orthorhombic BaGe2In (space group Pnma) was studied in r2SCAN, where its per-atom electron population of the occupied Ge(4s) states equals 1.5, its occupied Ge 4s band centre relative to EF equals -8.23 eV, its per-atom electron population of the occupied Ge(4p) states equals 3.1 and its occupied Ge 4p band centre relative to EF equals -2.58 eV.